Simulation summary

According to PET-OMAD-S (machine-learned potential), Cu<sub>6</sub>InSn [No. 187] has a lowest optical phonon at the zone centre (negative if imaginary) of 48.00 cm⁻¹.
At the PBEsol level, Ni<sub>5</sub>Ag<sub>2</sub>Sb [No. 139] shows a lowest optical phonon at the zone centre (negative if imaginary) of 102.9 cm⁻¹.
At the PBEsol level, Zr<sub>6</sub>WPd [No. 139] shows a lowest optical phonon at the zone centre (negative if imaginary) of 99.29 cm⁻¹.
At the PET-OMat-S (machine-learned potential) level, LiScTaCoCu<sub>2</sub>Al<sub>3</sub> [No. 6] shows a lowest optical phonon at the zone centre (negative if imaginary) of 109.1 cm⁻¹.
At the SG4 level, VMo<sub>3</sub> [No. 225] shows a lowest optical phonon at the zone centre (negative if imaginary) of 225.8 cm⁻¹, a reflectance at 589 nm of 61.00 %, a refractive index at 589 nm of 3.970, an extinction coefficient at 589 nm of 4.002, a refractive index at 193 nm of 0.744 and an extinction coefficient at 193 nm of 3.077.
At the CHGNet 0.3.0 (machine-learned potential) level, BaZr<sub>4</sub>O<sub>9</sub> [No. 59] shows a lowest optical phonon at the zone centre (negative if imaginary) of 24.01 cm⁻¹.
At the MACE-MPA-0 (machine-learned potential) level, GaAl<sub>6</sub>NAs<sub>6</sub> [No. 8] shows a lowest optical phonon at the zone centre (negative if imaginary) of 68.26 cm⁻¹.
At the PET-OMat-S (machine-learned potential) level, GaB<sub>2</sub>As<sub>2</sub>Sb [No. 44] shows a lowest optical phonon at the zone centre (negative if imaginary) of 77.74 cm⁻¹.
At the PET-MAD-S 1.6 (machine-learned potential) level, BaSrAgP [No. 216] shows a lowest optical phonon at the zone centre (negative if imaginary) of 81.88 cm⁻¹.
According to SevenNet-l3i5 (machine-learned potential), BaV<sub>2</sub>PbO<sub>6</sub> [No. 123] has a lowest optical phonon at the zone centre (negative if imaginary) of -150.3 cm⁻¹.
At the r2SCAN+D3(BJ) level, C<sub>2</sub>As<sub>2</sub>F<sub>12</sub>N<sub>2</sub>Te<sub>4</sub> [No. 14] (under 2 GPa) shows a lowest optical phonon at the zone centre (negative if imaginary) of 22.39 cm⁻¹.
According to PET-OMat-S (machine-learned potential), Cu<sub>2</sub>PbSe<sub>2</sub>Te [No. 44] has a lowest optical phonon at the zone centre (negative if imaginary) of 33.66 cm⁻¹.
According to PET-MAD-S 1.6 (machine-learned potential), Sc<sub>7</sub>Ge<sub>2</sub>Te<sub>2</sub> [No. 44] has a lowest optical phonon at the zone centre (negative if imaginary) of 83.30 cm⁻¹.
According to SevenNet-l3i5 (machine-learned potential), UPO [No. 129] has a lowest optical phonon at the zone centre (negative if imaginary) of -283.1 cm⁻¹.
According to MACE-MPA-0 (machine-learned potential), Ir2NiAg3 [C2/m] has a lowest optical phonon at the zone centre (negative if imaginary) of 61.54 cm⁻¹.
According to PET-OMat-S (machine-learned potential), CdGa<sub>2</sub>S<sub>2</sub>Se<sub>2</sub> [No. 1] has a lowest optical phonon at the zone centre (negative if imaginary) of 69.33 cm⁻¹.
At the PET-OMat-S (machine-learned potential) level, Fe<sub>3</sub>Pd<sub>5</sub> [No. 123] shows a lowest optical phonon at the zone centre (negative if imaginary) of 60.57 cm⁻¹.
According to rev-vdW-DF2, Zr<sub>2</sub>SOH<sub>2</sub>Br<sub>2</sub> [No. 6] has a lowest optical phonon at the zone centre (negative if imaginary) of 111.5 cm⁻¹, an onset of strong absorption (10 per μm) of 2.635 eV, a reflectance at 589 nm of 25.34 %, a refractive index at 589 nm of 3.027, an extinction coefficient at 589 nm of 0.000 and a refractive index at 193 nm of 1.765.
According to PBEsol+D3(BJ), CaSiN<sub>2</sub> [No. 122] has a lowest optical phonon at the zone centre (negative if imaginary) of 186.4 cm⁻¹.
At the SevenNet-0 (machine-learned potential) level, IrCo<sub>7</sub> [No. 225] shows a lowest optical phonon at the zone centre (negative if imaginary) of 83.74 cm⁻¹.
At the PET-OMat-S (machine-learned potential) level, NbCr<sub>4</sub>Mo<sub>5</sub> [No. 123] shows a lowest optical phonon at the zone centre (negative if imaginary) of 62.42 cm⁻¹.
According to MACE-MPA-0 (machine-learned potential), Sc<sub>6</sub>AgTeSe [No. 189] has a lowest optical phonon at the zone centre (negative if imaginary) of -25.19 cm⁻¹.
At the LDA+SOC level, Cs<sub>2</sub>AgAuTe<sub>2</sub> [No. 187] shows a lowest optical phonon at the zone centre (negative if imaginary) of 33.76 cm⁻¹.
At the BEEF-vdW level, URb2F6 [P-62m, no. 189] shows a lowest optical phonon at the zone centre (negative if imaginary) of 49.41 cm⁻¹.